Simulation summary

[HSE06] Au2AgAl (R-3m): formation energy per atom = -0.2 eV per atom
[rVV10] NbMo3S8 (R3m): formation energy per atom = -1.0 eV per atom
[RPA@r²SCAN] TaNi2Si3 (P-4m2): formation energy per atom = -0.2 eV per atom
[r2SCAN] Al3AsSb2 (Pmm2): formation energy per atom = -0.4 eV per atom